Computed values

Crystal  System  Method  Remark  Relative energy with respect to the bulk rutile phase (P42/mnm) [meV per cation]  E_bulk(parent crystal) − E_bulk(rutile, P42/mnm) [meV per cation]
a free-standing (001) film of 2 cation layers cut from anatase (I41/amd) TiO2  bare  r2SCAN+rVV10  not checked against measurements; these methods wrongly put other TiO2 phases below rutile  1159.2  -4.3